formula, symmetry, system, theory, V/N [A^3/atom]
Ca₄Bi₆O₁₃, Amm2, at 10 GPa, r2SCAN meta-GGA, 14.6
RuMoSi₄C₆, P3m1, -, OFR2, 11.1
Sn₂GeSiO₈, Cmmm, -, DFT (PBEsol), 10.4
Hf2TiSiO8, Cmm2, -, LDA+U, 10.5